Computed values

Within DFT (PBEsol), N atoms dispersed at random in the lattice interstices of tetragonal TiAl intermetallic (space group P4/mmm) (c = 5.9/100 per lattice site) is found to have a root-mean-square displacement of the atoms from their lattice sites of 0.06 Å, a largest principal strain against the perfect crystal at equal volume (in any cell, uncertain by up to 2 points) of 2.8 %, a mean number of Al neighbors of an interstitial of 2 and a mean number of Ti neighbors of an interstitial of 4. A surface O atom (bonded to Ga and In, and to Zn of the adsorbate; 0.4 Å below the adsorbate-free surface's top heavy atom; one of 2 alike) beside the adsorbed product of the step O-H* + O-ZnEt* → (O)2Zn* + C2H6 (earlier: ZnEt2 binds at O-H and loses Et as C2H6) on amorphous InGaZnO4 surface at a coverage of 6.9 OH per nm² (at a coverage of 0.86/nm²) was studied in HSE06 ΔSCF on r²SCAN+rVV10 geometries (remark: its lab check passed, but had no case like this; one small patch, and a learned potential made the glass; the surface is metastable, as it has a lower form; the product may have lower forms), where its core-level O 1s binding energy (from the vacuum level of the adsorbate-free surface, calibrated to one measured line) equals 534.99 eV and its core-level O 1s binding-energy shift (relative to the substrate's own line) equals 0.46 eV. Within HSE06 on r²SCAN+rVV10 geometries, hafnium- and carbon-doped cubic rocksalt AlN (2.08% of cation sites and 2.08% of anion sites, respectively) (zero pressure, one Al47HfCN47 SQS) (remark: this method missed its lab check) is found to have a calculated band gap (counting any defect levels) of 4.80 eV. polar orthorhombic (Pca21) ZrO2 with Al on 12.5% of the cation sites and compensating vacancies on 3.12% of the O sites, with the dopants clustered on neighbouring sites (stress-free, Zr28Al4O62 cell) was studied in DFT (LDA) (remark: not checked against measurements), where its lattice constant a equals 5.172 Å, its lattice constant b equals 4.967 Å and its lattice constant c equals 4.996 Å. Hf0.5Zr0.5O2:Ca (Pca2₁, 6.25% cation-site substitution, 3.12% of O sites vacant for charge balance) ((111) film, -2% biaxial strain, Hf15Zr15Ca2O62 SQS cell, homogeneous polarization switching with polar and spacer layers interchanged) was studied in HSE06 on r²SCAN+rVV10 geometries, where its calculated band gap (at the transition state) equals 5.18 eV. Within optB88-vdW//rev-vdW-DF2, the reaction Rh(acac)(cod)* → Rh(acac)* + cod* on Rh(100) (acac: acetylacetonate, cod: 1,5-cyclooctadiene) (remark: the same calculation in rev-vdW-DF2 missed its lab check; only an estimate, as no saddle converged) is found to have an activation barrier from the adsorbed reactant of 1.94 eV and an energy of the transition state relative to the gas-phase reactant of -1.29 eV. Within hybrid DFT (HSE06), a hydrogen–tantalum defect pair (H_i–Ta_Hf) in ferroelectric orthorhombic HfO2 (charge -3, spin 1/2, about C1 symmetry, nucleus: O with 3 Hf at 2.10 to 2.24 Å and 1 Ta at 2.33 Å, 2.33 Å from the atom with the most spin) (remark: the electron may be partly the host's own) is found to have a principal ¹⁷O hyperfine value (smallest in size) of -5.85 MHz, a principal ¹⁷O hyperfine value (middle in size) of -6.64 MHz, a principal ¹⁷O hyperfine value (largest in size) of -16.0 MHz and a core-polarization part of the isotropic ¹⁷O hyperfine coupling of 1.60 MHz. Interstitial H in cubic BAs (space group F-43m) (net spin 1 μB at charge 0 and 0 μB at charge -1, in a metastable form at charge 0) was studied in hybrid DFT (HSE06), where its transition level above valence band (0/-1) equals 0.66 eV and its transition level below conduction band (0/-1) equals 1.16 eV. Within DFT (r2SCAN), an O atom (bonded to 1 In, 1 Ga and 2 Zn; 2.77 Å from the defect) at interstitial H (charge -1; as H on metal; nearest metals In at 1.9 Å, In at 2.5 Å, In at 2.5 Å, Zn at 2.5 Å and Ga at 2.7 Å) in a-In–Ga–Zn–O with cation ratio In:Ga:Zn = 2:1:3 (remark: not checked against measurements; a learned potential made the glass; usually not the lowest form at this charge; without the cell's charged background, about 0.2 eV higher per unit of positive charge; with the core hole its sign may differ) is found to have an initial-state O 1s binding-energy shift (relative to its element's mean in the defect-free film) of 0.43 eV and an initial-state O 1s binding-energy shift (relative to the same atom without the defect) of -0.15 eV. Within PBEsol on rescaled r²SCAN geometries, a single Cl atom inserted into amorphous Ta50N32O18 (in one cell, at the most stable site, with nearby atoms Ta 2.56, Ta 2.58, O 2.78, O 2.90, O 2.91, Ta 3.13 Å away, without zero-point energy) (remark: not checked against measurements; a most stable site has a host atom moved to another place, and a lower one may have been missed; a learned potential made the glass) is found to have a solution energy at the most stable site (per atom, from Cl2 gas) of -1.75 eV. the reaction MoO(PhMe)* → MoO* + PhMe* on Mo(110) was studied in harmonic transition-state theory on rev-vdW-DF2 (remark: this method missed its lab check on barriers; an adsorbate's ring lies on the surface, and has nearly left its metal; the saddle has no imaginary mode on a rigid slab), where its log10 of the forward rate constant in s⁻¹ (200 °C) equals 3.3, its log10 of the forward rate constant in s⁻¹ (300 °C) equals 5.0 and its log10 of the forward rate constant in s⁻¹ (400 °C) equals 6.2. Within DFT (r2SCAN), barium-site tantalum in rhombohedral BaTiO3 (space group R3m) (remark: the spin is unsure) is found to have a unpaired electrons (charge +3) of 0.0 and a unpaired electrons (charge +2) of 1. An H atom (neighbours Zn at 1.64 Å (which has 4 O), In at 1.83 Å (4 O); nearest O at 2.55 and 2.57 Å) at interstitial H (charge -1; as H on metal; nearest metals Zn at 1.6 Å, In at 1.8 Å, Zn at 2.3 Å, Zn at 3.3 Å and In at 3.4 Å) in amorphous ternary oxide containing indium and zinc in a mole ratio of 1 to 2 was studied in DFT (r2SCAN) (remark: such values missed their lab check, which had only other elements; a learned potential made the glass; usually not the lowest form at this charge), where its quadrupole coupling C_Q of ²H equals 0.059 MHz and its field-gradient asymmetry η equals 0.48. a single Ti adatom at a close-packed step of Ta(110) was studied in transition-state theory on r²SCAN+rVV10 with PBEsol's prefactor (remark: this method missed its lab check on barriers; functionals disagree on its spin; the slab's magnetism may be an artefact), where its rate per path of hopping along the step's foot (25 °C) equals 2.3e+07 s⁻¹, its rate per path of hopping along the step's foot (100 °C) equals 2.5e+08 s⁻¹, its rate per path of hopping along the step's foot (250 °C) equals 3.7e+09 s⁻¹ and its rate per path of hopping along the step's foot (400 °C) equals 1.7e+10 s⁻¹. Within r²SCAN-D4/SMD//B3LYP-D4, the aqueous oxidation of the Si-Ge bond of Si(GeH3)(OH)2-GeH3 (a cluster model of SiGe) by HO2⁻ (2 further explicit waters, etchant at 1 mol/L, multistep oxidation) (remark: this method missed its lab check; rough, as its top isn't a saddle; ωB97M-V's barriers for Ge and SiGe are far above those from measured etch rates) is found to have a Gibbs energy barrier at 25 °C (largest rise from the reactants or any minimum reached first) of 37.0 kJ/mol and a log10 of the Eyring rate per bond in s⁻¹ (25 °C, 1 mol/L of etchant) of 6.3. Within r²SCAN ΔSCF on r²SCAN+rVV10 geometries, a surface Ru atom (bonded to 4 H and 9 Ru, and to Si of the adsorbate; 0.3 Å above the adsorbate-free surface's top heavy atom; one of 2 alike) beside intact adsorbed SiH3(NEt2) on Ru(0001)-(1×1)-H with H in all fcc hollows (at a coverage of 0.99/nm²) (remark: its lab check passed, but had no case like this) is found to have a core-level Ru 3d5/2 binding energy (from the Fermi level, calibrated to one measured line) of 279.98 eV, a core-level Ru 3d5/2 binding-energy shift (relative to the substrate's own line) of -0.01 eV, an initial-state part of the Ru 3d5/2 shift (relative to the substrate's own line) of -0.14 eV and a final-state (screening) part of the Ru 3d5/2 shift (relative to the substrate's own line) of 0.13 eV.